Heusler MgNi2In (Fm-3m) (r2SCAN structure) was studied in r2SCAN, where its ρ₀ × λ, isotropic constant electron mean free path equals 7.57 ×10⁻¹⁶ Ω m².

Within LAK, LuPdGa2 (No. 63) (crystal structure from r2SCAN, cell edges a, c, b in order of increasing length) is found to have a (ρ₀λ)_a, constant mean free path of 13.5 ×10⁻¹⁶ Ω m², a ρ₀λ product along b (constant mean free path approximation) of 17.4 ×10⁻¹⁶ Ω m², a product of bulk resistivity and electron mean free path for current along c, with constant mean free path of 15.5 ×10⁻¹⁶ Ω m² and a ρλ (constant λ, from direction-averaged σ) of 15.3 ×10⁻¹⁶ Ω m².

Within LAK, Cu9S5 (No. 166) (relaxed using the r2SCAN functional) is found to have a (ρ₀λ)_a, constant mean free path of 23.8 ×10⁻¹⁶ Ω m², a product of bulk resistivity and electron mean free path for current along c, with constant mean free path of 71.8 ×10⁻¹⁶ Ω m² and a ρλ (constant λ, from direction-averaged σ) of 30.6 ×10⁻¹⁶ Ω m².

HfBe2 (P6/mmm) was studied in PBEsol (remark: not checked against measurements; the lattice has imaginary phonons at 295 K in one or more functionals), where its (ρ₀λ)_a, constant mean free path equals 11.0 ×10⁻¹⁶ Ω m², its product of bulk resistivity and electron mean free path for current along c, with constant mean free path equals 6.89 ×10⁻¹⁶ Ω m² and its direction-averaged ρ₀λ product (constant mean free path approximation) equals 9.16 ×10⁻¹⁶ Ω m².

Within PBEsol, half-Heusler MgNiBi (relaxed using the r2SCAN functional) is found to have a ρ₀ × λ, isotropic constant electron mean free path of 11.4 ×10⁻¹⁶ Ω m².

Zr5CdPb3 (No. 193) (relaxed using the r2SCAN functional) was studied in HSE06, where its (ρ₀λ)_a, constant mean free path equals 47.0 ×10⁻¹⁶ Ω m², its product of bulk resistivity and electron mean free path for current along c, with constant mean free path equals 11.9 ×10⁻¹⁶ Ω m² and its ρλ (constant λ, from direction-averaged σ) equals 23.7 ×10⁻¹⁶ Ω m².

Within LAK, Ba2Cd3Bi4 (No. 64) (crystal structure from r2SCAN, cell edges a, c, b in order of increasing length) (remark: without dispersion, so weakly bound layers or chains may lie too far apart) is found to have a (ρ₀λ)_a, constant mean free path of 19.5 ×10⁻¹⁶ Ω m², a ρ₀λ product along b (constant mean free path approximation) of 122 ×10⁻¹⁶ Ω m², a product of bulk resistivity and electron mean free path for current along c, with constant mean free path of 60.4 ×10⁻¹⁶ Ω m² and a ρλ (constant λ, from direction-averaged σ) of 39.5 ×10⁻¹⁶ Ω m².

Within r2SCAN + spin-orbit coupling, Pt9Cu3B5 (No. 189) (relaxed using the r2SCAN functional) is found to have a (ρ₀λ)_a, constant mean free path of 67.7 ×10⁻¹⁶ Ω m², a product of bulk resistivity and electron mean free path for current along c, with constant mean free path of 11.5 ×10⁻¹⁶ Ω m² and a ρλ (constant λ, from direction-averaged σ) of 25.8 ×10⁻¹⁶ Ω m².

Within r2SCAN + spin-orbit coupling, SrPtAs (No. 194) (relaxed using the r2SCAN functional) is found to have a (ρ₀λ)_a, constant mean free path of 10.7 ×10⁻¹⁶ Ω m², a product of bulk resistivity and electron mean free path for current along c, with constant mean free path of 178 ×10⁻¹⁶ Ω m² and a ρλ (constant λ, from direction-averaged σ) of 15.6 ×10⁻¹⁶ Ω m².

mitrofanovite Pt3Te4 (No. 166) (relaxed using the r2SCAN functional) was studied in r2SCAN + spin-orbit coupling (remark: without dispersion, so weakly bound layers or chains may lie too far apart), where its (ρ₀λ)_a, constant mean free path equals 17.3 ×10⁻¹⁶ Ω m², its product of bulk resistivity and electron mean free path for current along c, with constant mean free path equals 58.7 ×10⁻¹⁶ Ω m² and its ρλ (constant λ, from direction-averaged σ) equals 22.6 ×10⁻¹⁶ Ω m².

BaPdGe3 (No. 107) (relaxed using the r2SCAN functional) was studied in r2SCAN, where its (ρ₀λ)_a, constant mean free path equals 14.3 ×10⁻¹⁶ Ω m², its product of bulk resistivity and electron mean free path for current along c, with constant mean free path equals 22.2 ×10⁻¹⁶ Ω m² and its ρλ (constant λ, from direction-averaged σ) equals 16.2 ×10⁻¹⁶ Ω m².

Within HSE06, Ta6S (No. 2) (crystal structure from r2SCAN, cell edges a, c, b in order of increasing length) is found to have a ρλ (constant λ, from direction-averaged σ) of 35.8 ×10⁻¹⁶ Ω m².

Within HSE06, Pt2Mo-type VNi2 (structure optimized with r2SCAN, axes chosen so that c > b > a) is found to have a (ρ₀λ)_a, constant mean free path of 4.25 ×10⁻¹⁶ Ω m², a ρ₀λ product along b (constant mean free path approximation) of 6.63 ×10⁻¹⁶ Ω m², a product of bulk resistivity and electron mean free path for current along c, with constant mean free path of 15.0 ×10⁻¹⁶ Ω m² and a ρλ (constant λ, from direction-averaged σ) of 6.63 ×10⁻¹⁶ Ω m².

Within HSE06, YRh3 (No. 194) (relaxed using the r2SCAN functional) is found to have a (ρ₀λ)_a, constant mean free path of 11.7 ×10⁻¹⁶ Ω m², a product of bulk resistivity and electron mean free path for current along c, with constant mean free path of 14.7 ×10⁻¹⁶ Ω m² and a ρλ (constant λ, from direction-averaged σ) of 12.6 ×10⁻¹⁶ Ω m².

Zr2Ni2In (No. 127) (relaxed using the r2SCAN functional) was studied in r2SCAN + spin-orbit coupling, where its (ρ₀λ)_a, constant mean free path equals 30.1 ×10⁻¹⁶ Ω m², its product of bulk resistivity and electron mean free path for current along c, with constant mean free path equals 7.97 ×10⁻¹⁶ Ω m² and its ρλ (constant λ, from direction-averaged σ) equals 15.6 ×10⁻¹⁶ Ω m².

TaRuP (Pnma) (r2SCAN structure, axes b < a < c) was studied in PBEsol, where its (ρ₀λ)_a, constant mean free path equals 35.2 ×10⁻¹⁶ Ω m², its ρ₀λ product along b (constant mean free path approximation) equals 30.5 ×10⁻¹⁶ Ω m², its product of bulk resistivity and electron mean free path for current along c, with constant mean free path equals 62.6 ×10⁻¹⁶ Ω m² and its ρλ (constant λ, from direction-averaged σ) equals 38.9 ×10⁻¹⁶ Ω m².

beta-ZrSi (Cmcm) (r2SCAN structure, axes c < a < b) was studied in r2SCAN, where its (ρ₀λ)_a, constant mean free path equals 26.0 ×10⁻¹⁶ Ω m², its ρ₀λ product along b (constant mean free path approximation) equals 23.6 ×10⁻¹⁶ Ω m², its product of bulk resistivity and electron mean free path for current along c, with constant mean free path equals 20.8 ×10⁻¹⁶ Ω m² and its ρλ (constant λ, from direction-averaged σ) equals 23.3 ×10⁻¹⁶ Ω m².

TaPt3 (No. 59) (crystal structure from r2SCAN, cell edges a, c, b in order of increasing length) was studied in HSE06, where its (ρ₀λ)_a, constant mean free path equals 13.6 ×10⁻¹⁶ Ω m², its ρ₀λ product along b (constant mean free path approximation) equals 13.4 ×10⁻¹⁶ Ω m², its product of bulk resistivity and electron mean free path for current along c, with constant mean free path equals 33.3 ×10⁻¹⁶ Ω m² and its ρλ (constant λ, from direction-averaged σ) equals 16.8 ×10⁻¹⁶ Ω m².

Within LAK, Heusler LuNi2Sn (Fm-3m) (r2SCAN structure) is found to have a ρ₀ × λ, isotropic constant electron mean free path of 13.9 ×10⁻¹⁶ Ω m².

LuIr3B2 (No. 191) was studied in PBEsol (remark: not checked against measurements; the phonons aren't converged; the lattice has imaginary phonons at 295 K in one or more functionals), where its (ρ₀λ)_a, constant mean free path equals 26.8 ×10⁻¹⁶ Ω m², its product of bulk resistivity and electron mean free path for current along c, with constant mean free path equals 7.93 ×10⁻¹⁶ Ω m² and its direction-averaged ρ₀λ product (constant mean free path approximation) equals 14.9 ×10⁻¹⁶ Ω m².

Zr2Ni2Sn (P4/mbm) was studied in HSE06 (remark: not checked against measurements; the lattice has imaginary phonons at 295 K in one or more functionals), where its (ρ₀λ)_a, constant mean free path equals 47.1 ×10⁻¹⁶ Ω m², its product of bulk resistivity and electron mean free path for current along c, with constant mean free path equals 8.06 ×10⁻¹⁶ Ω m² and its direction-averaged ρ₀λ product (constant mean free path approximation) equals 18.0 ×10⁻¹⁶ Ω m².

Within PBEsol, nickel monosilicide (No. 59) (structure optimized with r2SCAN, axes chosen so that c > b > a) is found to have a (ρ₀λ)_a, constant mean free path of 14.0 ×10⁻¹⁶ Ω m², a ρ₀λ product along b (constant mean free path approximation) of 15.5 ×10⁻¹⁶ Ω m², a product of bulk resistivity and electron mean free path for current along c, with constant mean free path of 10.7 ×10⁻¹⁶ Ω m² and a ρλ (constant λ, from direction-averaged σ) of 13.0 ×10⁻¹⁶ Ω m².

LaNi4B (No. 191) (relaxed using the r2SCAN functional) was studied in PBEsol, where its (ρ₀λ)_a, constant mean free path equals 29.7 ×10⁻¹⁶ Ω m², its product of bulk resistivity and electron mean free path for current along c, with constant mean free path equals 8.85 ×10⁻¹⁶ Ω m² and its ρλ (constant λ, from direction-averaged σ) equals 16.6 ×10⁻¹⁶ Ω m².

Ba2Bi (No. 139) (relaxed using the r2SCAN functional) was studied in r2SCAN (remark: without dispersion, so weakly bound layers or chains may lie too far apart), where its (ρ₀λ)_a, constant mean free path equals 39.7 ×10⁻¹⁶ Ω m², its product of bulk resistivity and electron mean free path for current along c, with constant mean free path equals 629 ×10⁻¹⁶ Ω m² and its ρλ (constant λ, from direction-averaged σ) equals 57.8 ×10⁻¹⁶ Ω m².

Within HSE06, LiPdGa2 (No. 225) (relaxed using the r2SCAN functional) is found to have a ρ₀ × λ, isotropic constant electron mean free path of 11.6 ×10⁻¹⁶ Ω m².

LuCuAs2 (No. 129) (relaxed using the r2SCAN functional) was studied in HSE06, where its (ρ₀λ)_a, constant mean free path equals 13.7 ×10⁻¹⁶ Ω m², its product of bulk resistivity and electron mean free path for current along c, with constant mean free path equals 314 ×10⁻¹⁶ Ω m² and its ρλ (constant λ, from direction-averaged σ) equals 20.1 ×10⁻¹⁶ Ω m².

Within r2SCAN, LaCoGe3 (No. 107) (relaxed using the r2SCAN functional) is found to have a (ρ₀λ)_a, constant mean free path of 23.0 ×10⁻¹⁶ Ω m², a product of bulk resistivity and electron mean free path for current along c, with constant mean free path of 17.6 ×10⁻¹⁶ Ω m² and a ρλ (constant λ, from direction-averaged σ) of 20.9 ×10⁻¹⁶ Ω m².

TaSiAs (No. 129) (relaxed using the r2SCAN functional) was studied in HSE06, where its (ρ₀λ)_a, constant mean free path equals 31.8 ×10⁻¹⁶ Ω m², its product of bulk resistivity and electron mean free path for current along c, with constant mean free path equals 29.8 ×10⁻¹⁶ Ω m² and its ρλ (constant λ, from direction-averaged σ) equals 31.1 ×10⁻¹⁶ Ω m².

Pt5TlSi (P4/mmm) (r2SCAN structure) was studied in r2SCAN + spin-orbit coupling, where its (ρ₀λ)_a, constant mean free path equals 13.6 ×10⁻¹⁶ Ω m², its product of bulk resistivity and electron mean free path for current along c, with constant mean free path equals 22.9 ×10⁻¹⁶ Ω m² and its ρλ (constant λ, from direction-averaged σ) equals 15.7 ×10⁻¹⁶ Ω m².

B2 AuCd was studied in TASK (remark: not checked against measurements; the lattice has imaginary phonons at 295 K in one or more functionals), where its ρ₀ × λ, isotropic constant electron mean free path equals 9.32 ×10⁻¹⁶ Ω m².

Ir3Sn7 (Im-3m) (r2SCAN structure) was studied in HSE06 (remark: its Fermi surface is small, so slight doping could change this greatly), where its ρ₀ × λ, isotropic constant electron mean free path equals 347 ×10⁻¹⁶ Ω m².

Within PBEsol, Hf2Ni2Sn (P4/mbm) (r2SCAN structure) is found to have a (ρ₀λ)_a, constant mean free path of 35.6 ×10⁻¹⁶ Ω m², a product of bulk resistivity and electron mean free path for current along c, with constant mean free path of 8.15 ×10⁻¹⁶ Ω m² and a ρλ (constant λ, from direction-averaged σ) of 16.8 ×10⁻¹⁶ Ω m².